Simulation summary

rhombohedral Sc4GaAl3N8 (space group R3m) by DFT (r2SCAN) → volume 10 Å³/atom